Formula & Space group & System & Functional & Remark & Result \\
\hline
Na$_2$ZnPH & P2$_1$/m & - & HISS & - & calculated bandgap 2.51 eV \\
CaSb & P6$_3$/mmc & - & HSE06 & doubtful: it includes the strain energy of another functional's geometry & enthalpy of formation -0.99 eV atom⁻¹ \\
PbSn2SSe2 & I4/mmm & (110) surface, 14.8 Å film & r2SCAN & - & conduction band minimum below the vacuum level 3.64 eV \\
KNa$_4$I$_5$(100) & Immm & slab thickness = 9.2 Å & HSE12 & - & calculated minimum direct band gap 4.512 eV \\